WC gives the (100) surface of TaNb2Ge2 (space group P4/mbm) (3.4 Å film) (remark: doubtful: it includes the strain energy of another functional's geometry) a γ_surf of 2.51 J m⁻².
vdW-DF3-opt2 predicts that As substituting for S (site 3 of 3) in TiPtS3Te (space group P3m1) (16.7% As) has a D(E) averaged from about 0.4 eV below to about 0.4 eV above E_F of 0.502 states/eV per atom.
BEEF-vdW predicts that ordered Mg0.125Zn0.875O (space group R3m, no. 160) has a theoretical largest gap near E_F of 1.053 eV and a theoretical highest occupied to lowest unoccupied eigenvalue gap of 1.053 eV.
SG4 gives the (110) facet of W5Ag2 (space group C2/m, no. 12) (8.7 Å thick film) a D(E) averaged from about 0.2 eV below to about 0.2 eV above E_F of 0.716 states/eV per atom.
DFT (r2SCAN) predicts that AuHf (space group P4/nmm, no. 129) has a unit cell dimension a of 3.483 angstrom, a cell length c of 6.326 angstrom, a mass per unit volume of 16.25 g/cc, a mean nearest-neighbor separation of 2.837 angstrom and a closest atom–atom distance of 2.837 angstrom. When it is measured, a = 3.46 Å (TiCu type (B11)).
hybrid DFT (HSE06) predicts that Mn4FeNi3Ge4 (space group Imm2, no. 44) (remark: doubtful: it includes the strain energy of another functional's geometry) has an energy of mixing ΔE_mix (reference states: MnFeGe and MnNiGe, both in space group P63/mmc) of -9.284 meV/atom.
DFT (r2SCAN) gives the (001) facet of CaIrP (space group P213, no. 198) (9.2 Å thick film) a γ_surf of 1.46 J m⁻².
DFT (r2SCAN) predicts that the (110) facet of Sc5IrIn4 (space group P4/mmm, no. 123) (4.5 Å thick film) (remark: doubtful) has a D(E) averaged from about 0.2 eV below to about 0.2 eV above E_F of 0.560 states/eV per atom.
hybrid DFT (HSE06) predicts that Ta substituting for Hf in Hf2V3Fe (space group R-3m) (1 in 8) (remark: doubtful: it includes the strain energy of another functional's geometry) has a substitutional energy of -0.44 eV.
MACE-MPA-0 (machine-learned potential) gives a neutral Ir vacancy (V_Ir) (4-fold site) in Ca2RhIr3Sn4 (space group P-4m2, no. 115) (30 atoms per supercell, pure elements as reference) an E_form of 0.45 eV.
DFT (PBEsol) gives Nb5Cr (space group Cmmm, no. 65) a volume per atom of 16.5 Å³ per atom.
r2SCAN+rVV10 gives Sb replacing Si (Sb_Si) in V5Si3 (space group P63/mcm, no. 193) (substituted fraction x = 1/12) (remark: doubtful) a substitutional energy of 1.91 eV.